Crystal & Symmetry & System & Method & Remark & Average outward movement of the atoms coordinating the defect site [Å] & Greatest distance moved by any host atom [Å] \\
\hline
stishovite (silicon(IV) oxide) & P4$_{2}$/mnm & neutral point defect Va$_\text{Si}$, (001)-oriented, in-plane biaxial strain of +1.2%, supercell size 24 atoms & DFT (PBE) & - & 0.124 & 0.157 \\
TiVCu3In3 & P4mm & neutral Ti vacancy, 32-atom cell & DFT (PBEsol) & doubtful & -0.068 & 0.282 \\
IrPtPd$_{2}$Si$_{4}$ (iridium platinum palladium silicide) & Pm & neutral point defect Va$_\text{Ir}$, 32-atom supercell & DFT (r2SCAN) & - & -0.069 & 0.189 \\
YPt$_{2}$Si$_{2}$ (yttrium platinum silicide) & P4/nmm & neutral point defect Pt$_\text{Y}$, 30-atom supercell & DFT (r2SCAN) & - & -0.004 & 0.327 \\
TiVSi$_{4}$ (titanium vanadium silicide) & P2/c & neutral point defect Va$_\text{Si}$ (next to 5 Si, 2 Ti and 3 V), 24-atom supercell & DFT (LDA) & - & -0.058 & 0.240 \\
Sn2GeSTe2 & P3m1 & neutral Sn vacancy (3-fold site), 24-atom cell & DFT (PBE) & - & 0.305 & 0.363 \\
ordered W$_{0.5}$Mo$_{0.5}$SSe & P1 & neutral point defect Va$_\text{S}$ (site 3 of 4), 24-atom supercell & r2SCAN+D3(BJ) & - & -0.043 & 0.069 \\
ordered Hf$_{0.25}$Zr$_{0.75}$ & P$\bar{6}$m2 & neutral point defect Va$_\text{Hf}$, 36-atom supercell & DFT (PBEsol) & - & -0.016 & 0.034 \\
TiSnS$_{3}$Se & P3m1 & neutral point defect Sn$_\text{Ti}$, 24-atom supercell & r2SCAN+D3(BJ) & - & 0.095 & 0.096 \\
Co$_{2}$HfSi$_{2}$ (cobalt hafnium silicide) & I4/mmm & neutral point defect Va$_\text{Hf}$, 25-atom supercell & DFT (PBEsol) & - & 0.000 & 0.075 \\
BiSb$_{3}$S$_{2}$Te$_{4}$ & P1 & neutral point defect Te$_\text{Sb}$ (site 2 of 3), 30-atom supercell & DFT (LDA) & - & 0.113 & 0.369 \\
GaAlO3 & P1 & neutral Al-on-Ga antisite (6-fold site), 30-atom cell & DFT (PBEsol) & - & -0.057 & 0.077 \\